Computed values

GGA-PBEsol predicts that monoclinic PdPt3Ge2Si2 (#6) has an average nearest-neighbor distance around Pt (CN = 10) of 2.695 angstrom and an average nearest-neighbor distance around Pd (CN = 10) of 2.705 angstrom.
GGA-PBEsol gives PdPtGeSi (Pm) an average nearest-neighbor distance around Pt (CN = 10) of 2.691 angstrom and an average nearest-neighbor distance around Pd (CN = 10) of 2.694 angstrom.
GGA-PBEsol predicts that Pt8GeSi7 (Pm) has an average nearest-neighbor distance around Pt (CN = 10) of 2.675 angstrom.